compound  space group  system  method  remark  magnetic moment per atom [Bohr magnetons per atom]
GeIrMnMo  F4̄3m  +2% uniaxial strain along [001]  PBEsol  doubtful  0.53